Computed values

compound	symmetry	method	ε_s (AMSET input)	polar phonon effective energy ħω_eff [meV]
K6MgO4	P63mc	phonons at Γ and the response to a field (r2SCAN)	8.6	44